Calculated properties

detailed balance with unit sticking on r²SCAN+rVV10//rev-vdW-DF2 run on Al(CH3)2I adsorbed on the Al-terminated Al3Ta(110) surface (remark: the same calculation in rev-vdW-DF2 missed its lab check on binding energies; some starts fell apart, so it may be short-lived) finished: common logarithm of the desorption rate coefficient k_des in s⁻¹ at 200 °C = -0.1, common logarithm of the desorption rate coefficient k_des in s⁻¹ at 300 °C = 3.0, common logarithm of the desorption rate coefficient k_des in s⁻¹ at 400 °C = 5.2
harmonic transition-state theory on optB88-vdW//rev-vdW-DF2 run on decomposition of surface-bound C2H4 to surface-bound CH2CH and hydrogen adatom on Cu(111) (remark: the same calculation in rev-vdW-DF2 missed its lab check on barriers) finished: log10(k_1/s⁻¹), forward step, T = 200 °C = -1.6, log10(k_1/s⁻¹), forward step, T = 300 °C = 0.9, log10(k_1/s⁻¹), forward step, T = 400 °C = 2.7, log10 of the reverse rate constant in s⁻¹ at 300 °C, per site at unit coverages = 7.0, log10 of the fraction of gas-phase collisions with the surface that lead to reaction at 300 °C = -11.3
HSE06-D3(BJ)//r²SCAN+rVV10 run on hydrogen-passivated Si(100)-2×1 surface with one hydrogen atom on each dimer atom, etch step H2O2(g) → H2O (near the surface, with no covalent bond to it) + O (on the site's own Si and its neighbour Si), with the surface's Si-Si parted (the first reaction of H2O2 near the Si-O back bond of (*O)(*Si)(*SiH)SiH; O inserted in one of its back bonds), 1.18 nm² cell (remark: its k-points omit Γ, so the gap may be too wide) finished: calculated pre-reaction bandgap of the thin slab with surface states = 2.29 eV, highest occupied level of the slab relative to the vacuum level before reaction = -5.59 eV, slab LUMO energy vs. vacuum before the reaction step = -3.31 eV, calculated thin-slab energy gap at the reaction saddle point, taking surface states into account = 1.69 eV, calculated electronic band gap of the product-adsorbed thin slab, with surface states included = 2.30 eV
PBEsol + non-self-consistent spin-orbit coupling on rescaled r²SCAN geometries run on tetragonal TaAs (tantalum arsenide) (I4_1md), free-standing 0.45 nm thick (112) film, 4 atomic layers, unlike faces with the top one Ta-terminated, 300 K, current along [11-1] (remark: not checked against measurements; very sensitive to the Fermi level) finished: width-normalised Sharvin conductance G_Sh/W = 0.266 G₀/nm, ballistic conductance per unit area = 0.0461 ×10¹⁵ S/m², per-area ballistic conductance ratio (G/A)/(G/A)_bulk = 1.99, σ/σ_bulk (same constant τ) = 1.50
PBEsol ΔSCF on HSE06 geometries run on amorphous Al2O3/amorphous InGa3Zn2O8 heterostructure, mean line of the regular In atoms inside the amorphous InGa3Zn2O8 in a stack (remark: one small model of the interface) finished: offset of the In 3d binding energy, referenced to the amorphous InGa3Zn2O8 VBM, from the vacuum-referenced value for InCl3 vapor = -10.08 eV
G0W0@r²SCAN + r²SCAN relaxation energies run on monoclinic zirconium dioxide (P2_1/c), Ni interstitial defect (remark: a lower state may be missing; less sure for a partly filled d or f shell; the host's gap may be too narrow; not converged with the cell's size; not checked against measurements) finished: (+2/+3) level relative to the valence band maximum = 0.62 eV, (+1/+2) level relative to the valence band maximum = 2.84 eV, (0/+1) level relative to the valence band maximum = 3.95 eV
r²SCAN ΔSCF on r²SCAN+rVV10 geometries run on hydroxylated MgO(111), with 13.1 bridging OH per nm², surface O atom (bonded to 2 H and 3 Mg; donating an H bond to Cl, donating 2 H bonds to O; 0.2 Å above the adsorbate-free surface's top heavy atom) beside reacted HCl (split into Cl (with no bond to the surface) and H (on O)), coverage 1.09 per nm² (remark: its lab check passed, but had no case like this; other products may be lower) finished: O 1s XPS binding energy referred to the vacuum level of the surface before adsorption and calibrated to a single measured peak = 536.07 eV, O 1s CLS relative to the substrate component = 3.84 eV, O 1s XPS shift due to initial-state effects, measured from the substrate's own peak = 3.06 eV, final-state contribution to the O 1s core-level shift relative to the substrate peak = 0.78 eV
r²SCAN run on β-Ga2O3:Cl (C2/m, [Cl] = 6.3×10²⁰ cm⁻³, on 1.11% of O sites), periodic array of neutral dopants, site beside 3 Ga (1 of them tetrahedral), at the undoped r2SCAN lattice, no spin-orbit coupling (remark: not checked against measurements) finished: impurity scattering potential for electrons (rms matrix element times cell volume) at q = 0.56 Å⁻¹ and 0.92 eV from the conduction band edge = 33 eV Å³
r²SCAN run on an interstitial N2 molecule in amorphous In-Ga-Zn oxide (In:Ga:Zn = 2:1:3), at a site beside a void where it rests at charge 0 as an N2 molecule, with N bonded to Zn at 2.48 Å, and N bonded to Zn at 2.41 Å, Fermi level at the conduction band minimum, against N2 gas (remark: a learned potential made the glass; not checked against measurements; without dispersion; one site in one model) finished: formation energy at charge 0 = 1.07 eV
transition-state theory on rev-vdW-DF2//r²SCAN+rVV10 run on otherwise H-covered Si0.5Ge0.5(001)-2×1, strained to the lattice of Si (−2.0%), reaction SiHCl3(g) → SiHCl2* + Cl* (dissociative adsorption; SiHCl2 goes to the Ge atom and Cl to the Si atom) at the two atoms of one dimer (bare Si and bare Ge), 2.36 nm² cell (remark: r2SCAN+rVV10 missed its lab check on barriers; a barrierless path may exist; one random arrangement of the alloy) finished: log10 r (r in s⁻¹ per free site), from the gas phase at 1 Torr and 400 °C = 0.8, log10 r (r in s⁻¹ per free site), from the gas phase at 1 Torr and 600 °C = 0.9, log10 r (r in s⁻¹ per free site), from the gas phase at 1 Torr and 800 °C = 1.0, log10 r (r in s⁻¹ per free site), from the gas phase at 1 Torr and 1000 °C = 1.1, lg(k/s⁻¹), adsorbed state → TS, at 400 °C = 9.1, lg(k/s⁻¹), adsorbed state → TS, at 600 °C = 9.7
transition-state theory on r²SCAN+rVV10 run on OH-terminated amorphous SiO2 (4.1 OH nm⁻²), Mo(CO)6 adsorbed on a full inhibitor layer of 2,2,6,6-tetramethyl-3,5-heptanedione (enol) (bound by Hthd + OH* → C11H19O2* + H2O; 1.4 per nm²), 1.45 nm² cell, gas at 10 Pa (remark: not checked against measurements; one patch of a glass that a learned potential made; the reference layer relaxed to a lower form; the slab has a lower form; with estimated vibrations) finished: log10 of the equilibrium fractional coverage of the molecular (non-dissociated) precursor state at 250 °C, ignoring its reactions = -8.1
rev-vdW-DF2//r²SCAN+rVV10 run on Ru(0001) surface carrying 4.0 adsorbed bromine atoms per nm², with no termination before adsorption, reaction HBr(g) → Br(surface) + 1/2 H2(g), 0.76 nm² cell (remark: r2SCAN+rVV10 missed its lab check) finished: mean differential reaction energy over the range from zero to this coverage = -2.04 eV
transition-state theory on HSE06-D3(BJ)//r²SCAN+rVV10 run on amorphous MoO3 slab with a surface OH density of 4.1 per nm², modeling the native oxide on molybdenum, tetrakis(ethylmethylamido)hafnium adsorbed, 1.46 nm² cell (remark: not checked against measurements; an electron probably moves on adsorption; one patch of a glass that a learned potential made) finished: Arrhenius activation energy E_a,des for desorption of the intact molecule, T = 250 °C = 1.98 eV, base-10 logarithm of the rate constant for desorption of the intact molecule in s⁻¹ at 150 °C = -4.7, base-10 logarithm of the rate constant for desorption of the intact molecule in s⁻¹ at 250 °C = -0.2, base-10 logarithm of the rate constant for desorption of the intact molecule in s⁻¹ at 350 °C = 2.8, base-10 logarithm of the rate constant for desorption of the intact molecule in s⁻¹ at 450 °C = 5.0
scalar-relativistic Hartree-Fock run on He–As pair (neutral atoms, isolated), lowest electronic state found, relative to the separate atoms (remark: not checked against measurements) finished: V(r = 2.2 Å) = 0.680 eV, V(r = 2.4 Å) = 0.384 eV, V(r = 2.6 Å) = 0.215 eV, V(r = 2.8 Å) = 0.119 eV, V(r = 3 Å) = 0.066 eV
r²SCAN+rVV10 run on atomic S adsorbed on fluorinated α-Al2O3(0001), with 15.3 bridging F per nm², coverage 0.73 per nm² (remark: not checked against measurements) finished: adsorption energy, defined as E(adsorbate/surface) − E(surface) − E(free adsorbate) = -0.13 eV
HSE06 ΔSCF on r²SCAN+rVV10 geometries run on amorphous Si3N4 with NH2 and NH surface densities of 4.3 and 4.3 nm⁻², respectively, Cl atom (bonded to Si; accepting 2 H bonds from N; one of 2 alike) of intact adsorbed SiCl4, coverage 0.86 per nm² (remark: not checked against measurements; one small patch, and a learned potential made the glass; the surface is metastable, as it has a lower form; a bond of the surface opens) finished: Cl 2p3/2 core-level shift with respect to Si-bound Cl in gaseous SiCl4 = -4.79 eV
detailed balance with unit sticking on RPBE//rev-vdW-DF2 run on Al(N(CH3)2)2Cl adsorbed on Al-terminated θ-CuAl2(001) (remark: the same calculation in rev-vdW-DF2 missed its lab check on binding energies) finished: common logarithm of the desorption rate coefficient k_des in s⁻¹ at 200 °C = 6.8, common logarithm of the desorption rate coefficient k_des in s⁻¹ at 300 °C = 9.0, common logarithm of the desorption rate coefficient k_des in s⁻¹ at 400 °C = 10.6
HSE06 ΔSCF run on SiO2 film on the Si(001) substrate in model 4, Si atom (bonded to 4 O at 1.60 to 1.63 Å; 7.9 Å into the amorphous SiO2 from the interface) in a stack (remark: atoms' shifts narrowly missed their lab check; one small model of the interface; the frozen core made Si's shifts 12% too large in test molecules; includes this model's interface dipole) finished: ΔE_B(Si 2p) referenced to the average line position inside the silicon = 4.10 eV
RPBE ΔSCF on r²SCAN+rVV10 geometries run on Mo(110), with half a layer of O in threefold hollows (2×1), surface Mo atom (bonded to 2 O and 10 Mo, and to O of the adsorbate; 1.1 Å below the adsorbate-free surface's top heavy atom) beside intact adsorbed EtCOOH, coverage 0.89 per nm² (remark: its lab check passed, but had no case like this) finished: Mo 3d5/2 binding energy (referenced to the Fermi level, calibrated to one measured line) = 228.36 eV, Mo 3d5/2 CLS relative to the substrate component = 0.46 eV
DD-RSH-CAM run on 3C-silicon carbide, substitutional Mn on the C site (remark: a charge may not be stable; a further charge may be stable; this method missed its lab check) finished: most positive stable charge = 3 e
PBEsol on r²SCAN geometries run on an extra Mg atom in amorphous Si2N2O, charge +1, Fermi level at mid-gap, mean over cells' lowest sites (remark: not checked against measurements; a learned potential made the glass; the guest binds to a flaw of the glass in some cells; charge or spin leaves the guest in some cells) finished: dissolution energy relative to bulk Mg = -0.23 eV, formation energy with μ_Mg set to the energy of an isolated Mg atom = -1.94 eV
r²SCAN+rVV10 run on Al:HfO2 in the non-polar Pbcn phase, with Al on 12.5% of cation sites and compensating V_O on 3.12% of O sites, stress-free, one quasi-random Hf28Al4O62 cell (remark: not checked against measurements; a more distorted form of the stress-free polar phase is lower) finished: energy difference from the polar Pca2_1 phase, E − E(Pca2_1) = 17.0 meV per formula unit
ωB97M-V//ωB97X-D3(BJ) run on gaseous SnOBr, name: bromooxotin finished: cation energy change on optimisation from the neutral molecule's geometry (cation isomerises) = -1.79 eV, energy change on structural relaxation of the anion after vertical electron attachment = -0.47 eV
rev-vdW-DF2 run on SiCl2 adsorbed on Si-terminated C54-TiSi2(111) precovered with 8.8 Si per nm², 1.36 nm² cell finished: adsorbate net charge from Bader charge analysis = -0.08 e, adsorbate-induced work function change = 0.01 eV, highest-frequency harmonic mode of the adsorbate = 536 cm⁻¹
r²SCAN run on InGaZnO4 (amorphous, low density, 5.53 g/cm³), O atom (neighbours Zn at 1.88 Å (which has 4 O), In at 2.07 Å (4 O), In at 2.18 Å (5 O); 3.01 Å from the defect) at an O vacancy holding one H (charge 0; as H on metal; the missing O was bonded to 4 In; nearest metals In at 2.1 Å, In at 2.2 Å, In at 2.6 Å, In at 2.7 Å and Ga at 3.6 Å) (remark: a learned potential made the glass; this form is never the stable one in HSE06) finished: atomic s spin population ρ_s in the PAW sphere = 0.003 electrons, p-orbital spin population in the atom's PAW sphere = 0.055 electrons
r²SCAN run on GaN (gallium(III) nitride), substitutional Ca on the Ga site next to a H interstitial defect, charge 0, Cs symmetry, local vibrational mode: the highest of 4, mainly a stretch of N-H finished: harmonic frequency = 3417 cm⁻¹, harmonic frequency with the defect's H replaced by D = 2494 cm⁻¹, harmonic wavenumber after ¹⁴N → ¹⁵N isotope substitution at an N site 1.02 Å from the defect H atom = 3410 cm⁻¹
PBEsol on rescaled r²SCAN geometries run on hexagonal MoP (molybdenum phosphide) (P-6m2), free-standing 0.95 nm diameter [2-1-10] nanowire, 16 atoms per repeat, as Mo8P8 (remark: not checked against measurements) finished: per-atom excess energy E_exc vs. bulk (0 K) = 1.018 eV atom⁻¹, excess energy per unit nominal surface area at 0 K = 2.73 J/m²
r²SCAN-D4//ωB97X-D3(BJ) run on polar dissociation of an isolated MnO(OH)2 molecule to MnO(OH)⁺ and OH⁻ by electron impact (remark: not checked against measurements) finished: thermodynamic energy threshold E_thr at 0 K = 11.09 eV
transition-state theory on r²SCAN+rVV10 (no better than guessing on published processes) run on bare Mo(110) versus amorphous Si3N4 with 4.3 NH2 and 4.3 NH per nm², initial uptake of MoCl5 after the inhibitor (dimethylamino)trimethylsilane (100 Pa; a layer with a one-molecule gap in each cell wherever it stays), precursor at 10 Pa (remark: this method missed its lab check on sticking probabilities; first steps on ideal surfaces, not a film's selectivity; one patch of a glass that a learned potential made; the slab has a lower form; this approach missed its lab check on selectivity; uptake on Mo(110) may be too high; uptake on Si3N4 may be too high) finished: log10 of the relative uptake rate on Mo(110) versus Si3N4 at 250 °C = 0.0, log10 of the relative uptake rate on Mo(110) versus Si3N4 at 400 °C = 0.1, log10 of the relative uptake rate on Mo(110) versus Si3N4 at 550 °C = 0.5
HSE06-D3//r²SCAN+rVV10 run on Pt(MeCp)Me3 adsorbed on hydroxylated monoclinic HfO2(-111), with 2.3 terminal OH and 2.3 bridging OH per nm², coverage 0.76 per nm², intact (remark: not checked against measurements) finished: adsorption energy, defined as E(adsorbate/surface) − E(surface) − E(free adsorbate) = -1.20 eV
LDA on PBEsol geometries run on orthorhombic ZrSi2 (zirconium disilicide) (Cmcm), randomly placed interstitial O atoms, 11.8 per 100 lattice sites finished: electronic density of states at the Fermi energy, N(E_F) = 0.27 states/(eV atom)
harmonic transition-state theory on r²SCAN+rVV10//rev-vdW-DF2 run on decomposition of surface-bound CHCHCCCH2CHC to surface-bound CCHCH2CCCHC and hydrogen adatom on Ir(111) (remark: the same calculation in rev-vdW-DF2 missed its lab check on barriers) finished: log10(k_1/s⁻¹), forward step, T = 200 °C = 6.6, log10(k_1/s⁻¹), forward step, T = 300 °C = 7.8, log10(k_1/s⁻¹), forward step, T = 400 °C = 8.6, log10 of the reverse rate constant in s⁻¹ at 300 °C, per site at unit coverages = 8.1